Computed values

Task: estimate the DFT (r2SCAN) result for V5O4 (vanadium oxide) (space group No. 12).
Answer: net spin moment 0.00 μB per atom

Q: What does hybrid DFT (HSE06) give for STAS (TaAl3Sr3Si2O14)?
A: The ΔH_f is -3.17 eV atom⁻¹.

Task: estimate the DFT (r2SCAN) result for La9Ni38 (space group R-3m).
Answer: density 8.46 g/cm³, ΔE vs. competing phases 19 meV per atom, E_coh 4.74 eV atom⁻¹ and electronic DOS g(E_F) 0.70 per eV per atom

Q: What does DFT (r2SCAN) give for Y2CrB6 (yttrium chromium boride) (space group No. 55)?
A: The average volume per atom is 10.6 Å^3/atom.

Q: What does DFT (r2SCAN) give for a (320) slab of BeSnAs2 (beryllium tin arsenide) (space group No. 33) (remark: perhaps lowered by a distortion)?
A: The E_surf is 0.81 J m⁻².

Q: What does DFT (r2SCAN) give for TcZr7Pb7BaO24 (space group No. 146)?
A: The ΔH_f is -2.67 eV atom⁻¹.

Task: estimate the a fit to the RPA's screening (on r2SCAN's bands) result for ZnGeP2 (space group P-4m2).
Answer: range-separation parameter μ 1.27 Å⁻¹

Task: estimate the DFT (r2SCAN) result for LiTi2Ta6Nb10C15S6 (space group P-31m).
Answer: average volume per atom 12.9 Å^3/atom

Task: estimate the r2SCAN+rVV10 result for the ordered PbMg0.5Zn3.5SnO4 (001) surface (space group No. 1).
Answer: E_surf 0.43 J m⁻²

Q: What does r2SCAN+rVV10 give for Ga2ZnGeAs4 (space group No. 82)?
A: The shear modulus μ is 46 GPa and the E is 114 GPa.

Q: What does r2SCAN+rVV10 give for ordered HgAl2Sn0.5Si0.5As4 (space group No. 5)?
A: The average volume per atom is 24.1 Å^3/atom.

Q: What does DD-r2SCANH with spin-orbit coupling give for HgPdO2 (mercury palladium oxide) (space group No. 14)?
A: The DD-r2SCANH minimum direct gap minus fundamental gap is 0.34 eV.

Task: estimate the hybrid DFT (HSE06) result for CuTaW3O12 (copper tantalum tungsten oxide) (space group No. 2).
Answer: ΔH_f -2.11 eV atom⁻¹

Q: What does r2SCAN+rVV10 give for a (110) slab of K2HgSnS4 (potassium mercury tin sulfide) (space group No. 121)?
A: The E_vac − E_VBM is 3.93 eV.

Task: estimate the r2SCAN+rVV10 result for Nb4PS9 (space group No. 156).
Answer: average volume per atom 26.3 Å^3/atom

Task: estimate the DFT (r2SCAN) result for Mo8RuZn intermetallic (space group No. 12).
Answer: compression modulus 247 GPa